| compound | space group | case | functional | calculated band gap [eV] |
|---|---|---|---|---|
| SrRuGa | P4/nmm | (101) facet, film thickness 3.8 Å | DFT-HSE06 | 0.00 |
| Rb2AgCoCl6 | P-3m1 | (10-10) facet, film thickness 17.8 Å | N12-SX | 2.71 |